Calculated properties

According to r2SCAN meta-GGA, bismuth substituting for aluminum in hexagonal vanadium aluminum carbide (V2AlC) [#194] has a Bi magnetic moment of 0 μB, an Ω_rel of 8.7 Å^3, a nearest Bi–V separation of 2.76 angstrom and a nearest Bi–Al separation of 3.01 angstrom.